1. pristine monoclinic HfO₂(-111), surface Hf atom (bonded to 5 O, and to Cl of the adsorbate; 0.8 Å below the adsorbate-free surface's top heavy atom) beside the adsorbed product of the step TiCl3* → TiCl2* + Cl* (earlier: TiCl4 dissociates at its bond to Cl), θ = 0.76 nm⁻²: HSE06 ΔSCF on r2SCAN+rVV10 geometries (remark: its lab check passed, but had no case like this; the product may have lower forms; less sure for a transition metal in a compound) ΔE_B(Hf 4f7/2) relative to the substrate line 0.06 eV